* Mn (Im-3m), P = 10 GPa: MEAM (force field) enthalpy relative to the P63/mmc structure 10.33 meV/atom